DFT results

* amorphous InGaZnO4 of low density (5.24 g/cm³), Ga atom (neighbours O at 1.91, 1.92, 1.95 and 2.12 Å; H at 1.57 Å; nearest metal Zn at 2.89 Å; 1.57 Å from the defect) at an O vacancy holding one H (charge -1; as H on metal; the missing O was bonded to 2 Ga and 1 Zn; nearest metals Zn at 1.5 Å, Ga at 1.7 Å, Ga at 2.1 Å, In at 3.3 Å and In at 3.8 Å): HSE06 ΔSCF on r2SCAN geometries (remark: not checked against measurements; a learned potential made the glass; metals trap two of the electrons, and in HSE06 such forms are almost never as stable as charge +1; without the cell's charged background, about 0.2 eV higher per unit of positive charge) Ga 2p core-level shift (CLS) from the mean Ga binding energy in the pristine film -0.44 eV